Q: What does r²SCAN give for tetragonal MoWO₅ (No. 107) (P = 10 GPa)?
A: The calculated band gap E_g is 0.0 eV.